Within r2SCAN+rVV10, averaged at 300 K, InGaS3 (space group Cmc21) is found to have an average effective mass of holes of 1.00 m_e.

SnCl3 (space group #159) was studied in r2SCAN+rVV10 (remark: with a line 84% as strong at 318 cm⁻¹), where its Raman shift of the strongest line from 150 to 450 cm⁻¹ equals 283 1/cm.

Cd(BH4)2 (cadmium borohydride) (space group #118) was studied in r2SCAN, where its density ρ equals 2.33 g/cm^3, its decomposition energy ΔE_d (compound minus competing phases) equals 23 meV/atom and its cohesion energy equals 2.97 eV/atom.

LuNiGe2 (space group #63) was studied in r2SCAN, from the optical spectrum, where its free-carrier plasma energy equals 4.74 eV.